First-principles data

[PBEsol on r2SCAN+rVV10 geometries] ferroelectric Pca2_1 Hf0.5Zr0.5O2(001) film sandwiched between W(110) electrodes under short-circuit conditions, 8 cation planes thick, ordered alloy, bcc W strained to fit the film, abrupt single-domain model, polarization counted from cubic fluorite, with 1/2 O added and 1/2 H added for each outermost cation at its top interface, at the top electrode (remark: the same calculation in r2SCAN+rVV10 missed its lab check; includes any change in the interface's bonding): electron barrier with polarization pointing away from the electrode minus that with it pointing toward the electrode = -0.11 eV
[PBEsol on r2SCAN+rVV10 geometries] parallel-plate capacitor of wurtzite-type AlN(0001) with both Pt(111) plates grounded, 8 cation planes thick, fcc Pt strained to fit the film, abrupt single-domain model, with 1/3 N added for each outermost cation at its top interface, at the bottom electrode (remark: the same calculation in r2SCAN+rVV10 missed its lab check; an electrode reconstructed; includes any change in the interface's bonding): electron barrier with polarization pointing away from the electrode minus that with it pointing toward the electrode = -0.02 eV
[LDA on r2SCAN+rVV10 geometries] polar orthorhombic Hf0.5Zr0.5O2(111) thin film (space group Pca2_1) with rhodium (111) top and bottom electrodes shorted together, 6 cation planes thick, ordered alloy, fcc Rh strained to fit the film, abrupt single-domain model, polarization counted from cubic fluorite, with 1/2 O removed for each outermost cation at its top interface, at the bottom electrode (remark: the same calculation in r2SCAN+rVV10 missed its lab check; includes any change in the interface's bonding): electron barrier with polarization pointing away from the electrode minus that with it pointing toward the electrode = -0.12 eV
[PBEsol on r2SCAN+rVV10 geometries] parallel-plate capacitor of wurtzite-type Al0.67Sc0.33N(0001) with both Mo(110) plates grounded, 8 cation planes thick, ordered alloy with zigzag chains of the rarer cation, bcc Mo strained to fit the film, abrupt single-domain model, with Sc in place of all the outermost cations at its top interface, at the top electrode (remark: the same calculation in r2SCAN+rVV10 missed its lab check; carriers spilled into the film in r2SCAN+rVV10, so barriers and fields reflect a pinned band edge, not the interface; includes any change in the interface's bonding): electron barrier with polarization pointing away from the electrode minus that with it pointing toward the electrode = -2.38 eV